We ran ωB97M-V//ωB97X-D3(BJ) on the ionizing collision of an electron with a free CH2ClBr molecule producing CH2Cl + Br⁺ + 2e and found that its thermochemical threshold energy at 0 K is 14.36 eV.